We ran PBEsol + Boltzmann transport with a constant relaxation time on tetragonal Pd₄Nb₅As₄ [I4/m] (r2SCAN-relaxed structure) (remark: the same calculation in r2SCAN missed its lab check on Hall coefficients for a constant mean free path) and found that its ordinary RH at 295 K (H ∥ a, low-field limit, negative if electron-like) is 1.26 ×10⁻¹⁰ m³/C, its RH (ordinary, B → 0, B ∥ c, T = 295 K, negative if electron-like) is 10.6 ×10⁻¹⁰ m³/C and its direction-averaged ordinary low-field Hall coefficient RH at 295 K (negative for electrons) is 4.37 ×10⁻¹⁰ m³/C.